{"formula": "InGaAl4P2As4", "sg": "Cm, no. 8", "case": "+3% biaxial strain in the (100) plane", "xc": "r²SCAN", "E_strained − E_unstrained [meV per atom]": 20.75, "average in-plane stress (tensile positive) [GPa]": 4.629}
{"formula": "Ba2CuNiO4", "sg": "C2/m, no. 12", "case": "-3% biaxial strain in the (001) plane, other dimensions held", "xc": "TASK", "maximum local spin moment [μB]": 0.516}
{"formula": "KNaHgTe2", "sg": "I-4m2, no. 119", "xc": "LDA", "second-order elastic constant C44 [GPa]": 2.33, "Hill-averaged Poisson ratio": 0.374}
{"formula": "LaYZn2In2", "sg": "P-3m1, no. 164", "xc": "HSE06", "calculated electronic band gap [eV]": 0.00}
{"formula": "Sr2CuPbTe4", "sg": "P2/m, no. 10", "xc": "optPBE-vdW", "mean atomic volume [A^3/atom]": 34.6}
{"formula": "Sb2ScAlO6", "sg": "R3m, no. 160", "case": "+0.75% shear strain between [1-100] and [0001]", "xc": "HSE06", "calculated smallest direct gap [eV]": 4.466}
{"formula": "MgGe2O5", "sg": "Cmcm", "xc": "PET-OMat-S+D3(BJ) (machine-learned potential)", "bulk modulus B [GPa]": 166}
{"formula": "RbNaS", "sg": "P4/nmm, no. 129", "case": "+0.5% uniaxial strain along [001]", "xc": "PBEsol+D3(BJ)", "E_strained − E_unstrained [meV per atom]": 0.033, "uniaxial stress (tension positive) [GPa]": 0.148}
{"formula": "LuSi2NbO8", "sg": "I-4m2, no. 119", "xc": "LAK", "remark": "doubtful: it includes the strain energy of another functional's geometry", "E_f [eV/atom]": -3.18}
{"formula": "Ag2GeSn", "sg": "P4/mmm", "xc": "MACE-MPA-0 (machine-learned potential)", "wavenumber of the lowest-lying optical phonon at the Brillouin zone centre (negative if imaginary) [cm⁻¹]": 45.01}
{"formula": "TaCuGe2", "sg": "P4/nmm, no. 129", "xc": "GGA-PBEsol", "second-order elastic constant C33 [GPa]": 236.5, "second-order elastic constant C44 [GPa]": 86.89, "Hill-averaged Poisson ratio": 0.285, "aggregate compressional wave velocity VP [km/s]": 5.004, "transverse elastic wave velocity in the polycrystal [km/s]": 2.744, "θD^el [K]": 370.7}
{"formula": "LaLiSTe", "sg": "R-3m, no. 166", "case": "+1.5% biaxial strain in the (10-10) plane, other dimensions held", "xc": "HSE12s", "wavenumber of the lowest-lying optical phonon at the Brillouin zone centre (negative if imaginary) [cm⁻¹]": 53.29}